{"formula": "Ru2SiGe", "sg": "P21", "xc": "PBEsol", "mixing energy relative to RuSi and RuGe in the P213 structure [meV per atom]": 13.37}
{"formula": "Ru4Si3Ge", "sg": "R3, rhombohedral", "xc": "MACE-MPA-0 (machine-learned potential)", "mixing energy relative to RuSi and RuGe in the P213 structure [meV per atom]": 3.583}